Calculated properties

Calculations on S(N)-Cd(Ga) in wurtzite GaN in P6_3mc (charge +1, spin 1/2, about C1 symmetry, nucleus: Ga with 4 N at 1.92 to 1.96 Å, 5.21 Å from the atom with the most spin) with PBEsol on HSE06 geometries (remark: the isotropic part lacks core polarization) yield a Fermi contact term for ⁶⁹Ga of -20.5 MHz and an axial hyperfine coupling constant b of ⁶⁹Ga (with A∥ = a + 2b) of 2.53 MHz. With HSE06, we obtain for a Tc atom occupying a Ga lattice site in beta-gallia (charge +1, spin 3/2, on the Ga site with 6 O at a mean 2.00 Å, about Cs symmetry, nucleus: Ga with 6 O at 1.92 to 2.13 Å, 3.1 Å from the atom with the most spin, mean of 2 alike) (remark: the isotropic part lacks core polarization) a Fermi contact term for ⁶⁹Ga of 34.8 MHz and an axial hyperfine coupling constant b of ⁶⁹Ga (with A∥ = a + 2b) of 1.27 MHz. With DD-PBE0 on HSE06 geometries, we obtain for V(Ga)-Si(Ga) in zinc-blende GaAs in F-43m (charge 0, spin 1, about C1 symmetry, nucleus: Ga with 4 As at 2.45 to 2.52 Å, 5.95 Å from the atom with the most spin) (remark: the ground state is unsure; the isotropic part lacks core polarization) a Fermi contact term for ⁶⁹Ga of 30.6 MHz and an axial hyperfine coupling constant b of ⁶⁹Ga (with A∥ = a + 2b) of 3.32 MHz. With PBEsol on HSE06 geometries, we obtain for V(Ga)-Te(P) in zinc-blende GaP in F-43m (charge +1, spin 3/2, about C3v symmetry, nucleus: Ga with 3 P at 2.34 to 2.35 Å and 1 Te at 2.68 Å, 4.58 Å from the atom with the most spin, mean of 3 alike) (remark: the ground state is unsure; not a gapped ground state in this method; the isotropic part lacks core polarization) a Fermi contact term for ⁶⁹Ga of 5.18 MHz and an axial hyperfine coupling constant b of ⁶⁹Ga (with A∥ = a + 2b) of 2.45 MHz.